Ni4GeSi3 (Pm, #6) by optB86b-vdW (remark: doubtful: it includes the strain energy of another functional's geometry) → ΔE_f -0.45 eV atom⁻¹